N dangling bond bonded to two Si, close to the interface of Si$_3$N$_4$ on polar GaN faces, interface 1 between GaN (Ga face, (0001)) and amorphous Si$_3$N$_4$, 2.7 Å into the Si$_3$N$_4$ / TASK (remark: one site in one model; the glass itself may hold the carrier; the carrier is trapped on other atoms nearby; the same calculation in HSE06 missed its lab check) / E(0/-1) − E$_V$, with E$_V$ of GaN 0.67 eV
a Ga vacancy near the interface of SiO2 on GaN(1-100), 6.2 Å into the GaN from interface 2, at a site bonded to 4 N / HISS (remark: one site in one model; a metastable level in HSE06; a broken-symmetry spin state; the same calculation in HSE06 missed its lab check) / E(+1/0) − E$_V$, with E$_V$ of GaN 1.42 eV
F on N's site near the interface of Al2O3 on GaN(0001), 0.4 Å into the GaN from interface 1, the Ga face, (0001), of GaN against Al2O3 / HISS (remark: one site in one model; one charge is only metastable; includes a wider rearrangement of the stack; the same calculation in HSE06 missed its lab check) / E(0/-1) − E$_V$, with E$_V$ of GaN 4.38 eV
H-decorated N vacancy near the interface of Al$_{0.25}$Ga$_{0.75}$N grown pseudomorphically on GaN(0001), 1.0 Å into the Al0.25Ga0.75N from interface 1, the Ga face, (0001), of GaN against Al0.25Ga0.75N / TASK (remark: one site in one model; one charge is only metastable; the passivant doesn't stay bonded at the defect; its depth differs with its charge; the same calculation in HSE06 missed its lab check) / E(+4/+2) − E$_V$, with E$_V$ of GaN -0.81 eV / E(+3/+2) − E$_V$, with E$_V$ of GaN -1.83 eV
Si on Ga's site with added H near the interface of Al2SiO5 on GaN(0001), Al$_2$SiO$_5$/GaN interface 1, gallium-polar (0001) orientation of the GaN, 3.5 Å into the GaN / DFT-HSE06 (remark: one site in one model; the passivant doesn't stay bonded at the defect; this method missed its lab check) / E(+2/0) − E$_V$, with E$_V$ of GaN 2.42 eV
Al vacancy near the heterointerface of Al$_{0.5}$Ga$_{0.5}$N grown pseudomorphically on GaN(0001), 6.0 Å deep in Al$_{0.5}$Ga$_{0.5}$N, from interface 2 (N-polar (000$\bar{1}$) GaN against Al$_{0.5}$Ga$_{0.5}$N), 4-fold N coordinated / DFT-r2SCAN (remark: one site in one model; one charge is only metastable; the defect moves or rebonds away from this site; not converged with the cell's size; the same calculation in HSE06 missed its lab check) / E(+4/+3) − E$_V$, with E$_V$ of GaN -0.65 eV / E(+3/0) − E$_V$, with E$_V$ of GaN -0.08 eV
interstitial hydrogen close to the interface between HfO$_2$ and GaN(0001), GaN side of interface 2, 5.1 Å in, N face (000$\bar{1}$) against HfO$_2$, bonds to 1 N when q = +1, to 3 Ga when q = -1 / TASK (remark: one site in one model; the same calculation in HSE06 missed its lab check) / E(+1/-1) − E$_V$, with E$_V$ of GaN 2.56 eV